DFT results

Within DFT (PBEsol), Al3Sc (space group Pm-3m) (L12 structure, in compression along [111], other stresses relaxed) (remark: not checked against measurements; in r2SCAN an instability sets in before the peak) is found to have an ideal strength in compression (first peak of true stress vs. strain) of 41.8 GPa and an engineering compressive strain at the ideal compressive strength of 19 %. AlAs (space group F-43m) (in compression along [110], other stresses relaxed) was studied in r2SCAN meta-GGA (remark: not checked against measurements; in r2SCAN an instability sets in before the peak), where its ideal strength in compression (first peak of true stress vs. strain) equals 28.9 GPa, its engineering compressive strain at the ideal compressive strength equals 18 % and its σ_ideal/E equals 0.245.